Calculated properties

Formula	Space group	System	Method	Remark	Result
RuAl	Pm-3m	(100) surface, outer planes as cut: Al/Ru/Al/Ru at depths of 0.0/1.5/3.0/4.5 Å	RPBE//rev-vdW-DF2	not checked against measurements	surface energy (at mid-range chemical potentials) 1.55 J/m²
free-standing (001) slab of nonpolar orthorhombic (Pbcn) Hf₀.₅Zr₀.₅O₂ with 5 cation layers	-	clean slab, Hf and Zr on alternating planes, indexed to a 5.0 × 5.7 × 5.2 Å bulk cell	one-shot HSE06 on r2SCAN+rVV10 orbitals and geometries	not checked against measurements	surface energy (mean of both faces) 1.59 J/m²; energy relative to the bulk monoclinic (P21/c) phase 643.7 meV per cation; energy of the crystal that it was cut from relative to the bulk monoclinic (P21/c) phase 82.6 meV per cation
PdAl	P213	(201) surface, outer planes as cut: Al/Al/Al/Pd at depths of 0.0/0.4/0.7/0.9 Å	RPBE//rev-vdW-DF2	not checked against measurements	surface energy (at mid-range chemical potentials) 1.47 J/m²
freestanding (110)-oriented monoclinic ZrO₂ (P21/c) thin film with a thickness of 8 cation layers	-	pristine surface, (1×2) cell	LDA on r2SCAN+rVV10 geometries	not checked against measurements	surface energy (mean of both faces) 1.56 J/m²; energy relative to the bulk monoclinic (P21/c) phase 469.4 meV per cation; magnitude of the difference between its faces' vacuum levels 0.00 eV
free-standing wurtzite (P6_3mc) ZnO(101̄0) slab with 6 cation layers	-	double-sided adsorption, 2 NH₃ per side per (2×1) cell of 34 Å²	one-shot HSE06 on r2SCAN+rVV10 orbitals and geometries	not checked against measurements	surface energy (mean of both faces, relative to the crystal and free NH3 at 0 K) 0.12 J/m²; energy relative to the bulk wurtzite (P63mc) phase and free NH3 at 0 K 20.9 meV per cation; energy change from the bare film (per NH3 taken up, negative if favorable) -0.932 eV
unsupported monoclinic θ-Al₂O₃(100) film (C2/m, 6 cation layers)	-	Miller indices referred to a 11.8 × 2.9 × 5.6 Å cell, 2×1 surface cell, 3 HF adsorbed per 33 Å² cell on each surface	PBEsol on r2SCAN+rVV10 geometries	not checked against measurements	surface energy (mean of both faces, relative to the crystal and free HF at 0 K) -0.73 J/m²; energy relative to the bulk α (corundum, R-3c) phase and free HF at 0 K -28.4 meV per cation; energy of the crystal that it was cut from relative to the bulk α (corundum, R-3c) phase 94.7 meV per cation; energy change from the bare film (per HF taken up, negative if favorable) -0.988 eV
freestanding (1̄01)-oriented monoclinic HfO₂ (P21/c) thin film with a thickness of 8 cation layers	-	H₂O uptake: 5 per 35 Å² per face	PBEsol on r2SCAN+rVV10 geometries	the same calculation in r2SCAN+rVV10 missed its lab check	surface energy (mean of both faces, relative to the crystal and free H2O at 0 K) -0.98 J/m²; energy change from the bare film (per H2O taken up, negative if favorable) -1.071 eV
free-standing α-PbO₂-type (Pbcn) TiO₂(100) slab with 8 cation layers	-	indices based on a 4.5 × 5.5 × 4.9 Å unit cell, bare surfaces	r2SCAN+rVV10	not checked against measurements	surface energy (mean of both faces) 1.73 J/m²; magnitude of the difference between its faces' vacuum levels 0.01 eV
orthorhombic Rh₂Si	No. 62	(111) surface plane, outer planes as cut: Rh/Rh/Rh/Rh at depths of 0.0/0.2/0.3/0.5 Å, axes: 5.5 × 3.9 × 7.4 Å	r2SCAN+rVV10//rev-vdW-DF2	not checked against measurements	surface energy (at mid-range chemical potentials) 2.93 J/m²
free-standing rock-salt (Fm-3m) GaN(100) slab with 6 cation layers	-	bare surfaces	r2SCAN on r2SCAN+rVV10 geometries	not checked against measurements	surface energy (mean of both faces) 1.09 J/m²; energy relative to the bulk wurtzite (P63mc) phase 1131.6 meV per cation; energy of the crystal that it was cut from relative to the bulk wurtzite (P63mc) phase 929.5 meV per cation; magnitude of the difference between its faces' vacuum levels 0.00 eV
tetragonal VAl₃	No. 139	(101) surface plane, outer planes as cut: Al/Al/V/Al at depths of 0.0/0.9/1.7/2.6 Å, axes: 3.8 × 3.8 × 8.3 Å	optB88-vdW//rev-vdW-DF2	not checked against measurements	surface energy (at mid-range chemical potentials) 1.78 J/m²
cubic CoSi₂	No. 225	(210) surface plane, outer planes as cut: Co/Si2/Co/Si2 at depths of 0.0/0.6/1.2/1.8 Å	optB88-vdW//rev-vdW-DF2	not checked against measurements	surface energy (at mid-range chemical potentials) 2.29 J/m²